Computed values

crystal; space group; case; theory; remark; axial component of the ⁴⁷Ti hyperfine tensor, (A∥ − a_iso)/2 [MHz]
diamond cubic Si; Fd-3m; interstitial Ti, charge +1, spin 3/2, about Td symmetry, nucleus: Ti with 10 Si at 2.47 to 2.77 Å, part of the defect and with the most spin; DD-PBE0 on HSE06 geometries; "transition-metal guests' couplings missed their lab check; the orbital term is left out, and may be large"; 0.00
β-silicon nitride; -; Ti-for-Si substitution (TiSi), charge -2, spin 1, about Cs symmetry, nucleus: Ti with 5 N at 1.96 to 2.67 Å, part of the defect and with the most spin; r²SCAN on HSE06 geometries; "transition-metal guests' couplings missed their lab check; the orbital term is left out, and may be large; in a test radical the isotropic part was over 25% off the all-electron value"; 3.50
rutile titanium dioxide; -; O monovacancy (VO), charge +1, spin 1/2, about Cs symmetry, nucleus: Ti with 6 O at 1.87 to 2.02 Å, 2.82 Å from the atom with the most spin; DD-PBE0 on HSE06 geometries; "hardly checked against measurements for such a metal; the defect's images may have set the spin's place; its structure isn't quite that of the measured centre; the orbital term is left out, and may be large"; -1.95
4H-silicon carbide; -; interstitial Ti (Tiᵢ), 4H polytype, charge +2, spin 1, about C3v symmetry, nucleus: Ti with 6 C at 2.09 to 2.34 Å and 6 Si at 2.22 to 2.53 Å, part of the defect and with the most spin; DD-PBE0 on HSE06 geometries; "transition-metal guests' couplings missed their lab check; the orbital term is left out, and may be large"; 3.42
monoclinic hafnium oxide; P2₁/c, no. 14; Ti-for-Hf substitution (TiHf), charge +1, spin 1/2, about C1 symmetry, nucleus: Ti with 7 O at 1.88 to 2.24 Å, part of the defect, 2.07 Å from the atom with the most spin; r²SCAN on HSE06 geometries; "transition-metal guests' couplings missed their lab check; the orbital term is left out, and may be large; in a test radical the isotropic part was over 25% off the all-electron value"; -0.26